Simulation summary

According to r2SCAN+rVV10, RbY₂AgS₄ (space group Cmcm) has a mean Bader effective charge Q_B of Rb of 0.81 e, a mean Bader effective charge Q_B of Ag of 0.26 e, a mean Bader effective charge Q_B of Y of 2.03 e and a mean Bader effective charge Q_B of S of -1.28 e.